Simulation summary

Within DD-PBE0 on HSE06 geometries, a C interstitial in c-elemental silicon (charge -1, spin 1/2, about Cs symmetry, nucleus: Si with 1 C at 1.76 Å and 2 Si at 2.28 Å, with the most spin) is found to have a net spin on the atom (in its Voronoi cell) of 0.340 electrons.